DFT results

We ran PET-OMat-S (machine-learned potential) on a Bi atom occupying a Te lattice site (Bi(Te)) in ordered Mg0.25Cd0.75Te in P-43m (1 of 16 replaced) and found that its energy of substitution is 1.78 eV.
We ran DFT-PBEsol on the (11-20) surface of Cd2Zn2Se3Te in R3m (8.4 Å film) and found that its surface energy σ is 0.31 J m-2.
When a Sb atom occupying a W lattice site (Sb(W)) in WP2 in C2/m (1 of 12 replaced) is calculated with DFT-r2SCAN, the electronic DOS in a window of about ±0.4 eV centered on the Fermi energy is 0.325 states/eV per atom.
When the (101) surface of W4Rh5Zn in P4/mmm (10.9 Å film) is calculated with HSEsol, the electron work function is 4.32 eV.
When a (10-11) film of Ta6Mo (about 8 Å thick ({653} on the underlying cubic axes), with Hf for the outermost Ta) is calculated with DFT-PBEsol, the electron work function is 3.70 eV.
When KFeTi2O6 in C2/c is calculated with DFT-HSE06 (remark: not the ground state), the calculated largest gap near E_F is 3.897 eV, the calculated E_LUMO − E_HOMO is 3.897 eV and the maximum local spin moment is 3.954 μ_B.
We ran DFT-PBEsol on a Co atom occupying a Ni lattice site (Co(Ni)) in cubic NiGdSb (1 of 8 replaced) and found that its energy of substitution is 0.90 eV.
We ran AM05 on a neutral C interstitial in Pd5CuSe8 in I-4m2 (28-atom cell, from the pure elements) (remark: doubtful: it includes the strain energy of another functional's geometry) and found that its formation enthalpy is 3.34 eV.
We ran r²SCAN+D3(BJ)-ATM on the (100) MoNb5Ti2 surface in I4/mmm (thickness t = 11.4 Å) and found that its surface energy σ is 2.43 J m-2.
When Zn4Mg2Se4STe in Cm is calculated with MACE-MPA-0 (machine-learned potential), the shear modulus (VRH average) is 20.67 GPa, the VRH-averaged elastic modulus E is 54.35 GPa, the maximum zone-centre vibrational frequency of the computational cell is 314.9 cm^-1, the alloy formation enthalpy from the Cm parent compounds Mg2Zn4Se5Te and Mg2Zn4S5Te is 2.998 meV atom⁻¹, the Poisson's ratio (Hill) is 0.315 and the polycrystalline longitudinal elastic wave velocity v_l is 4.216 km s⁻¹.
When S substituting for O (next to 2 Cd and 2 Zn) in CdZn4O5 in Imm2 (1 in 15) is calculated with DFT-PBEsol, the calculated largest gap near E_F is 0.311 eV and the calculated E_LUMO − E_HOMO is 0.311 eV.
We ran DFT-HSE06 on TaHf2Ge6 in C222 and found that its electronic DOS in a window of about ±0.2 eV centered on the Fermi energy is 0.234 states/eV per atom.
When the (100) Na2FrP surface in Pmmn (thickness t = 7.4 Å) is calculated with DFT-r2SCAN (remark: doubtful: the gap is so narrow that the bands may be crossed or inverted), the calculated minimum direct energy gap is 0.194 eV.
We ran optPBE-vdW on the (010) surface of LaN2 in C2/c (6.1 Å film) and found that its electron work function is 2.60 eV.
When the (110) GaZn2Ti3 surface in P4/mmm (thickness t = 4.0 Å) is calculated with DFT-r2SCAN, the mean NN distance is 2.636 Å, the distance between the top and bottom atomic planes of the slab is 2.218 Å and the minimum distance between any two atoms is 2.581 Å.
When a Sb atom occupying a Se lattice site (Sb(Se)) (site 4 of 4) in 4H-NbSe2 in P-6m2 (1 of 24 replaced) is calculated with PET-MAD-S 1.6 (machine-learned potential) (remark: doubtful: it includes the strain energy of another functional's geometry), the energy of substitution is 1.91 eV.
We ran DFT-PBEsol on the (100) ordered NaBr0.2I0.8 surface in I4/mmm (thickness t = 9.0 Å) and found that its surface energy σ is 0.22 J m-2.
When the (110) GaCoFeCr surface in F-43m (thickness t = 8.0 Å) is calculated with DFT-PBEsol (remark: doubtful), the magnetization M is 0.17 Bohr magnetons per atom.
We ran DFT-r2SCAN on La3YSn4 in Cm and found that its electronic DOS in a window of about ±0.4 eV centered on the Fermi energy is 0.675 states/eV per atom, its shear modulus (VRH average) is 32.70 GPa, its VRH-averaged elastic modulus E is 83.28 GPa, its alloy formation enthalpy from the Cmcm parent compounds LaSn and YSn is 17.91 meV atom⁻¹, its Poisson's ratio (Hill) is 0.273 and its polycrystalline longitudinal elastic wave velocity v_l is 4.005 km s⁻¹.
When the (100) SnMgNa2Se4 surface in I-4 (thickness t = 13.8 Å) is calculated with DFT-PBEsol, the valence band maximum below the vacuum level is 5.77 eV.
When a neutral Te vacancy (site 2 of 2) in Co3Te4 in R-3m (28-atom cell, Co-rich) is calculated with rVV10, the formation enthalpy is 1.56 eV.
When PtCoFe2B2 in Fmm2 is calculated with DFT-r2SCAN, the magnetization M is 1.09 Bohr magnetons per atom.
We ran WC on In6N5As in P31m and found that its calculated band gap is 0.00 eV.
When ordered Hg0.25Cd0.75S in Amm2 is calculated with DFT-PBEsol, the mean atomic volume is 25.0 Å³/atom.
When Cd6SSe5 in Cmmm is calculated with DFT (LDA), the electronic DOS in a window of about ±0.4 eV centered on the Fermi energy is 0.368 states/eV per atom.
When the (001) YMg2 surface in I41/amd (thickness t = 6.9 Å) is calculated with DFT-r2SCAN, the electron work function is 2.86 eV.
When the (100) VNa2KSe4 surface in I-42m (thickness t = 11.2 Å) is calculated with BEEF-vdW, the calculated band gap is 0.99 eV.
We ran DFT-PBEsol on a neutral O-site vacancy (V(O)) (2-fold site) in a sheet of Mo2HfO8 (33 atoms/cell) (remark: doubtful: the cell isn't fully relaxed) and found that its conduction band minimum below the vacuum level is 5.28 eV.
We ran DFT-HSE06 on the (010) Sc3SiTe2 surface in C2/m (thickness t = 18.0 Å) and found that its electron work function is 3.65 eV.
We ran PET-OMat-S (machine-learned potential) on Pd3Pt4Ir in I4/mmm and found that its C44 is 85.52 GPa, its Poisson's ratio (Hill) is 0.360, its polycrystalline longitudinal elastic wave velocity v_l is 4.196 km s⁻¹, its polycrystalline transverse sound velocity is 1.962 km s⁻¹ and its Debye characteristic temperature from elastic data is 264.9 K.
We ran HSEsol on AgAuMg2Ba in I4mm and found that its electronic DOS in a window of about ±0.2 eV centered on the Fermi energy is 0.439 states/eV per atom.
When an As atom occupying a Se lattice site (As(Se)) in ordered CdSe0.5Te0.5 in Pmc21 (1 of 8 replaced) is calculated with PET-OMat-S+D3(BJ) (machine-learned potential), the energy of substitution is 1.53 eV.